[r2SCAN] GaTaF₆ in C2/c, No. 15, no spin: computed minimum direct band gap = 4.03 eV
[r2SCAN] In₂Se₂S in I4₁md, No. 109: computed minimum direct band gap = 1.86 eV